First-principles data

- reaction Rh(C2H4)2(acac)* → Rh(C2H4)(acac)* + C2H4* on Rh(111) precovered with 10.2 O per nm², 1.57 nm² cell, acac: acetylacetonate: harmonic transition-state theory on rev-vdW-DF2 (remark: this method missed its lab check on clean surfaces' barriers; includes a transfer of charge that depends on the cell, and is probably overstated; may be too fast, as any rise to the separated fragments isn't counted) log10 of the forward rate constant in s⁻¹ (200 °C) 5.4, log10 of the forward rate constant in s⁻¹ (300 °C) 7.3, log10 of the forward rate constant in s⁻¹ (400 °C) 8.6